Calculated properties

DFT-r2SCAN predicts that TaRuRhPt (Pmmm) has an unscreened intraband plasma energy of 5.24 eV, a minimum unscreened ħω_p over polarizations of 4.80 eV, a lowest bulk plasmon energy of 13.56 eV, an absorptance averaged over the solar spectrum in the opaque limit of 39 %, a T_lum (film thickness 10 nm) of 8 % and a bandwidth of hyperbolic dispersion of 0.00 eV. DFT-r2SCAN gives La2FeGa10 (I4/mmm, No. 139) a compression modulus of 78 GPa. r²SCAN+rVV10 shifted to the HSE06 gap gives Sr3PtP2 (Pnma) a computed absorption threshold measured from the band-gap energy of 0.10 eV, a photon energy at which the direct absorption coefficient reaches 10 μm⁻¹ of 1.64 eV, an α_dir(589 nm) of 19 per μm and an ideal PCE at 0.5 μm absorber thickness (direct transitions only) of 17.1 %. DFT-r2SCAN predicts that YRuGeSi (P21/m, No. 11) has a worst-axis ρ0λ of 32.1 ×10⁻¹⁶ Ω m².